First-principles data

The recoil ejection of Cl from the surface of α-cristobalite SiO2(101) with 4.9 single silanols per nm², then modified (added HCl: 0.6 per nm²) (outward normal impulse on the chlorine atom, bound to 1 surface silicon atom and recessed 1.59 Å from the highest atom, recoil energy 6.793 eV, one trajectory in a 1.63 nm² cell at 0 K) was studied in r2SCAN molecular dynamics, where its upward displacement of the Cl atom at 8.79 fs equals 0.52 Å, its upward displacement of the Cl atom at 19.29 fs equals 1.05 Å, its upward displacement of the Cl atom at 31.29 fs equals 1.55 Å, its upward displacement of the Cl atom at 44.79 fs equals 2.02 Å, its upward displacement of the Cl atom at 61.29 fs equals 2.52 Å and its upward displacement of the Cl atom at 80.79 fs equals 3.02 Å. Within HSE06 ΔSCF on r2SCAN geometries, an O atom (neighbours Ga at 1.83 Å (which has 4 O), Ga at 1.84 Å (4 O), In at 2.25 Å (6 O); 2.84 Å from the defect) at interstitial H (charge -1; as H on metal; nearest metals In at 1.7 Å, Zn at 2.5 Å, Ga at 2.7 Å, Ga at 2.7 Å and Ga at 3.6 Å) in a-InGaZnO4 (cooling rate 3 K/ps) (remark: not checked against measurements; a learned potential made the glass; usually not the lowest form at this charge; includes a lasting rearrangement of the glass; without the cell's charged background, about 0.2 eV higher per unit of positive charge) is found to have a XPS chemical shift ΔE_b of the O 1s level relative to its mean in the defect-free film of -0.65 eV. An O atom (bonded to 3 In; 3.13 Å from the defect) at an O vacancy (charge 0; the missing O was bonded to 2 In and 1 Ga; nearest metals Ga at 1.6 Å, In at 2.0 Å, In at 2.6 Å, In at 2.9 Å and In at 3.7 Å) in amorphous In-Ga-O with In:Ga = 3:1 was studied in LAK on r2SCAN geometries (remark: such values missed their lab check; a learned potential made the glass), where its ¹⁷O C_Q equals 5.10 MHz. Within DFT (LDA), wurtzite Al0.75Sc0.25N with Ga on 8.33% of the cation sites ((0001) film at -2% biaxial strain, one quasi-random Al32Sc12Ga4N48 cell) (remark: the same calculation in r2SCAN+rVV10 missed its lab check) is found to have a squared thickness-mode coupling factor k_t² of 8.7 %.